First-principles data

formula & space group & method & E$_{form}$ [eV/atom] \\
\hline
Li4Ga2Al2Se3S5 & P1 & PET-MAD-S 1.6+D3(BJ) (machine-learned potential) & -1.3 \\